Simulation summary

Task: estimate the r²SCAN on r²SCAN+rVV10 geometries result for a t-ZrO2 (101) slab in vacuum (P42/nmc, 6 cation layers) (indexed with a = 3.6 Å, b = 3.6 Å, c = 5.2 Å, no adsorbates, Sm-doped in the first cation layer, 2 Sm on Zr sites and 1 O vacancy per 45 Å² cell) (remark: not checked against measurements).
Answer: energy of solution of Sm from cubic bixbyite Sm2O3, releasing monoclinic ZrO2 -0.780 eV per Sm and change in vacuum-level discontinuity on dopant incorporation (surface near the dopants minus remote surface) -0.59 eV